Calculated properties

## Mg3SSe2 (space group Imm2), copper replacing magnesium (next to 1 S and 3 Se), sublattice concentration 1/15
HSE results
remark: doubtful
net spin moment of the cell: 1 μB

## InGaSc2N4 (indium gallium scandium nitride) (space group P3m1), neutral scandium vacancy (site 2 of 2), 32-atom host supercell
GGA-PBE results
net spin moment of the cell: 3 μB
largest spin moment on one atom: 0.570 μB

## MgCdSSe (space group P3m1), neutral cadmium vacancy, 36-atom host supercell
r2SCAN+D3(BJ) results
net spin moment of the cell: 2 μB
largest spin moment on one atom: 0.282 μB

## Be5O4S (space group R3m), neutral Be vacancy (site 1 of 5), 40-atom cell
GGA-PBEsol results
remark: doubtful
net spin moment of the cell: 0.253 μB
largest spin moment on one atom: 0.048 μB

## chloromagnesite (MgCl2), neutral magnesium vacancy, 36-atom supercell at +2% (0001) epitaxial strain
PBE+D3(BJ) results
net spin moment of the cell: 1.999 μB
largest spin moment on one atom: 0.229 μB

## Al2SeS, cadmium replacing aluminum (next to 1 Al and 3 S) in a sheet, 7.14% Cd doping
r2SCAN+D3(BJ) results
net spin moment of the cell: 1 μB
largest spin moment on one atom: 0.097 μB

## zincblende AlP, cadmium replacing aluminum, sublattice concentration 1/27
GGA-PBEsol results
remark: doubtful
net spin moment of the cell: 0.119 μB
largest spin moment on one atom: 0.007 μB

## Sc2O3 (scandium oxide) (space group R-3c), nitrogen replacing oxygen, sublattice concentration 1/24
GGA-PBE results
net spin moment of the cell: 1 μB

## A-type La2O3, strontium replacing lanthanum, 16.7% Sr doping
r2SCAN+D4 results
remark: doubtful
net spin moment of the cell: 0.001 μB
largest spin moment on one atom: 0.000 μB

## rhombohedral FeF3, neutral krypton in an interstitial position, 32-atom host supercell
r²SCAN results
remark: not the ground state; doubtful
net spin moment of the cell: 40 μB
largest spin moment on one atom: 4.322 μB

## AlAs (space group I-4m2), neutral Al vacancy, under -1% of biaxial strain in the (001) plane, 32-atom cell
DFT-LDA results
remark: doubtful
net spin moment of the cell: 0.446 μB
largest spin moment on one atom: 0.063 μB

## Cd5S3Se2 (space group Cm), neutral cadmium vacancy (site 1 of 5), 30-atom host supercell
r²SCAN results
remark: doubtful: the moment doesn't fit the electron count, so bands are partly filled on this k-mesh
net spin moment of the cell: 1.46 μB
largest spin moment on one atom: 0.199 μB